First-principles data

Within r2SCAN, interstitial O near the Si(110)/SiO₂ interface (4.8 Å into the amorphous SiO2 from interface 1, bonded to 2 Si at charge 0, bonded to 2 Si at charge -2) (remark: one site in one model; shallow levels aren't counted; the defect moves or rebonds away from this site; its depth differs with its charge) is found to have a charge state of lowest formation energy over the whole Si band gap of -2 e.